Simulation summary

We ran r2SCAN on Hf5TiS6 (P-62m) ((0001) in-plane biaxial strain of +2%, no out-of-plane cell relaxation) (remark: without LO-TO splitting) and found that its highest optical phonon frequency at Γ is 341 cm⁻¹.
We ran PBEsol on CoNiCu (P4mm) (remark: without LO-TO splitting) and found that its highest optical phonon frequency at Γ is 296 cm⁻¹.
We ran MACE-MPA-0 (machine-learned potential) on TaZnGaSi (I-4m2) (remark: without LO-TO splitting) and found that its highest optical phonon frequency at Γ is 322 cm⁻¹.
When La2Ga2AlAs5 (I-4m2) is calculated with PBEsol (remark: without LO-TO splitting), the highest optical phonon frequency at Γ is 325 cm⁻¹.